1H-MoS2 monolayer (free-standing) with two nearest-possible S vacancies on opposite faces, plus one O atom by HSE06-D3(BJ) on r2SCAN+rVV10 geometries (remark: r2SCAN+rVV10 missed the one such barrier measured; bonds of the sheet break open; partly strain, at r2SCAN+rVV10's lattice constant) → energy at the permeation saddle point (free-atom limit taken as zero) -5.90 eV, energy at the penetration saddle point, ½ O2 reference -3.22 eV, energy relative to an adatom on the pristine sheet, at the transition state for passing through -2.69 eV